formula; symmetry; case; functional; remark; work function Φ [eV]
monoclinic ZrNbSe4; P2/m, no. 10; nanosheet, 1 monolayer; v2-sregTM; doubtful; 5.18
tetragonal SrPdZnGe2(100) surface; I-4m2, no. 119; slab thickness = 8.5 Å; r²SCAN+SOC; -; 3.80
cubic ZrCoNiZn(110) surface; F-43m, no. 216; slab thickness = 8.5 Å; OFR2; -; 3.97
Zr6Ga2Al; -; film with its surfaces parallel to the (10-10) planes, ≈13-Å-thick layer with the outermost Ga substituted by In, indices in the ordered crystal's lattice basis; LDA; -; 4.18
orthorhombic HfAu5(100) surface; Cmmm, no. 65; slab thickness = 13.0 Å; TASK; -; 4.48
Sr3PdSn3Bi2; -; film with its surfaces parallel to the (10-10) planes, approximately 14 Å thick, indexed in the unit cell of the ordered structure; HSE06; doubtful; 2.97
Ti3Al7; C2/m; (110) surface, 15.0 Å film; LDA; -; 4.08
tetragonal IrNi5Zn4(101) surface; P4/mmm, no. 123; slab thickness = 5.2 Å; HSE06; doubtful: the cells may differ in a second way, such as a distortion that only some of them made, so their differences needn't come from the stated change; 4.39
monoclinic FeRhS4(010) surface; P21/c, no. 14; slab thickness = 11.0 Å; PBEsol; -; 4.93
W2Mo3Se10; -; Ta substituting for Mo (site 3 of 3) in a sheet, 16.7% Ta; HSE06; -; 5.63
YNiGeSi; Cmcm; (001) surface, 6.0 Å film; PBEsol; -; 4.23
rhombohedral CaCuZnAl(11-20) surface; R3m, no. 160; slab thickness = 8.5 Å; BLYP; -; 3.60
monoclinic NiAu5In4(110) surface; C2/m, no. 12; slab thickness = 11.8 Å; PBEsol; -; 4.38
Au2Ag3Zn6; -; film with its surfaces parallel to the (001) planes, ≈10-Å-thick layer with the outermost Au substituted by Hg, indices in the ordered crystal's lattice basis; r²SCAN-L; -; 4.32
monoclinic FeAuSb4(110) surface; P2/m, no. 10; slab thickness = 12.5 Å; MS-PBEl; -; 4.58
La2ZnIn; P4/mmm; (110) surface, 8.0 Å film; vdW-DF2; -; 3.56
trigonal CoAg(11-20) surface; P3m1, no. 156; slab thickness = 8.1 Å; r2SCAN; -; 4.18
La2PdCuO6; -; film with its surfaces parallel to the (11-20) planes, ~8 Å thick, outermost O replaced by Se; HSE06; doubtful: a missing or small moment may come from starting with too little spin, or none; 6.58
orthorhombic Y2Au(010) surface; Pnma, no. 62; slab thickness = 14.7 Å; r2SCAN; -; 3.30
orthorhombic V5Ir(100) surface; Cmmm, no. 65; slab thickness = 6.4 Å; PBEsol; -; 4.89
HfO2; -; film with its surfaces parallel to the (100) planes, ~7 Å thick, outermost O replaced by Se; WC; doubtful; 3.95
YMnFeGe2; -; film with its surfaces parallel to the (100) planes, ~8 Å thick, outermost Mn replaced by Re; PBEsol; -; 4.34
cubic TiMnRuSn(110) surface; F-43m, no. 216; slab thickness = 4.3 Å; MVS; doubtful; 4.24
tetragonal ScFeSi(100) surface; I4/mmm, no. 139; slab thickness = 3.8 Å; HSE06; doubtful; 3.64